Computed values

ZrBaSiO5 in C2/c was studied in r²SCAN, where its ⟨V_Bader⟩(Ba) equals 23.5 Å3, its ⟨V_Bader⟩(Zr) equals 10.2 Å3, its ⟨V_Bader⟩(Si) equals 2.9 Å3 and its ⟨V_Bader⟩(O) equals 15.7 Å3.